Calculated properties

tetragonal MoSrO4 / revPBE+D3 (remark: the highest polar mode's) / transverse optical phonon frequency at the Γ point 792 cm-1
rock-salt CdO / B3LYP / transverse optical phonon frequency at the Γ point 227 cm-1 [lab value: zone-centre TO phonon = 270 cm⁻¹ (cubic)]
cubic Mg2Si / PBE+D3 / transverse optical phonon frequency at the Γ point 294 cm-1 [lab value: zone-centre TO phonon = 271 cm⁻¹ (300 K, dispersive Fourier reflection spectroscopy)]
Zr2Nd2O7 (Fd-3m) / DFT (PBEsol) (remark: the highest polar mode's) / transverse optical phonon frequency at the Γ point 490 cm-1
corundum-type Ta2Mg4O9 / r2SCAN meta-GGA (remark: the highest polar mode's) / transverse optical phonon frequency at the Γ point 766 cm-1
parascandolaite (MgKF3) / PBE0 (remark: the highest polar mode's) / transverse optical phonon frequency at the Γ point 445 cm-1
SbSeI (Pnma) / RPBE (remark: it relaxed far from the starting structure; the highest polar mode's) / transverse optical phonon frequency at the Γ point 227 cm-1
zinc-blende InAs (F-43m) / BLYP / transverse optical phonon frequency at the Γ point 186 cm-1 [lab value: zone-centre TO phonon = 27 meV (zincblende)]
scheelite-type WBaO4 (I41/a) / HSE06+D3 (remark: the highest polar mode's) / transverse optical phonon frequency at the Γ point 829 cm-1
geikielite (MgTiO3) (R-3) / HSEsol (remark: the highest polar mode's) / transverse optical phonon frequency at the Γ point 736 cm-1
LiF (Fm-3m) / r²SCAN+D4 / transverse optical phonon frequency at the Γ point 325 cm-1 [lab value: zone-centre TO phonon = 307.9 cm⁻¹]
WOCl4 (I4) / r²SCAN+D4 (remark: the highest polar mode's) / transverse optical phonon frequency at the Γ point 827 cm-1
xenotime HoPO4 / RPBE (remark: the highest polar mode's) / transverse optical phonon frequency at the Γ point 993 cm-1
delafossite CrCuO2 / B3LYP (remark: the highest polar mode's) / transverse optical phonon frequency at the Γ point 666 cm-1
rock-salt LiBr / MS2 / transverse optical phonon frequency at the Γ point 153 cm-1 [lab value: zone-centre TO phonon = 170.9 cm⁻¹ (300 K)]
rutile MgF2 (P42/mnm) / r²SCAN+D3 (remark: the highest polar mode's) / transverse optical phonon frequency at the Γ point 471 cm-1
kalininite (Cr2ZnS4) / B3LYP (remark: the highest polar mode's) / transverse optical phonon frequency at the Γ point 359 cm-1
KF (Fm-3m) / RPBE / transverse optical phonon frequency at the Γ point 138 cm-1 [lab value: zone-centre TO phonon = 190 cm⁻¹ (cubic)]
zinc-blende ZnSe (F-43m) / DFT (PBEsol) / transverse optical phonon frequency at the Γ point 209 cm-1 [lab value: zone-centre TO phonon = 205 cm⁻¹ (zincblende, single crystal, 300 K, Raman scattering)]
rock-salt RbI (Fm-3m) / AM05 / transverse optical phonon frequency at the Γ point 62.7 cm-1 [lab value: zone-centre TO phonon = 77 cm⁻¹]
layered LiCoO2 (R-3m) / HSE06+D3 (remark: the highest polar mode's) / transverse optical phonon frequency at the Γ point 643 cm-1
zinc-blende InP / revPBE / transverse optical phonon frequency at the Γ point 278 cm-1 [lab value: zone-centre TO phonon = 304 cm⁻¹ (300 K, Raman)]
B1 MgS / revPBE+D3 / transverse optical phonon frequency at the Γ point 271 cm-1 [lab value: zone-centre TO phonon = 251 cm⁻¹ (NaCl type)]
Nb6K4O17 (Pna21) / r²SCAN+D3 (remark: the highest polar mode's) / transverse optical phonon frequency at the Γ point 926 cm-1
perovskite CuKF3 (I4/mcm) / BLYP (remark: the highest polar mode's) / transverse optical phonon frequency at the Γ point 455 cm-1
rock-salt EuS / BLYP / transverse optical phonon frequency at the Γ point 170 cm-1 [lab value: zone-centre TO phonon = 178.4 cm⁻¹ (cubic, IR measurement)]
wurtzite AlN (P63mc) / B3LYP (remark: the highest polar mode's) / transverse optical phonon frequency at the Γ point 663 cm-1 [lab value: zone-centre TO phonon = 672 cm⁻¹ (wurtzite, E1 (E perpendicular to c))]
galena (PbS) (Fm-3m) / vdW-DF2 (remark: negative for an imaginary frequency, though too near zero to be told from a real one) / transverse optical phonon frequency at the Γ point -18.9 cm-1 [lab value: zone-centre TO phonon = 8.2 meV, or 66.1 cm⁻¹ (far-infrared reflection)]
rock-salt CrN (Fm-3m) / HSE06+D3 / transverse optical phonon frequency at the Γ point 444 cm-1
stibnite Sb2S3 (Pnma) / r²SCAN+D4 (remark: the highest polar mode's) / transverse optical phonon frequency at the Γ point 346 cm-1
Cu3N (Pm-3m) / optB86b-vdW (remark: the highest polar mode's) / transverse optical phonon frequency at the Γ point 651 cm-1
spinel Ga2ZnO4 (Fd-3m) / r²SCAN+D3 (remark: the highest polar mode's) / transverse optical phonon frequency at the Γ point 566 cm-1